- HCOOH* dissociation to CHOH* + O* on CO/Ru(0001) with 5.9 CO species/nm², in-plane cell area 1.02 nm²: harmonic transition-state theory on rev-vdW-DF2 (remark: this method missed its lab check on clean surfaces' barriers) decadic logarithm of the forward rate coefficient in s⁻¹ at 200 °C 2.7, decadic logarithm of the forward rate coefficient in s⁻¹ at 300 °C 4.5, decadic logarithm of the forward rate coefficient in s⁻¹ at 400 °C 5.7